Calculated properties

| Compound | Case | Method | Remark | Log10 of the equilibrium fractional coverage by the intact molecule, ignoring reactions (250 °C) |
|---|---|---|---|---|
| amorphous SiO2 with 4.1 OH per 100 Å² of surface | bis(ethylcyclopentadienyl)ruthenium adsorbed on a full inhibitor layer of (dimethylamino)trimethylsilane (bound by SiMe3(NMe2) + H* → SiC3H9* + C2H7N; 2.8 per nm²), less one molecule per cell,, 1.45 nm² cell, gas at 10 Pa | transition-state theory on rev-vdW-DF2//r2SCAN+rVV10 | not checked against measurements; one patch of a glass that a learned potential made; the slab has a lower form; with estimated vibrations | -8.6 |
| W (110), bare | MoOF4 adsorbed, 1.13 nm² cell, gas at 10 Pa | transition-state theory on optB88-vdW//r2SCAN+rVV10 | not checked against measurements; the adsorbed molecule has a nearly broken bond | 0.0 |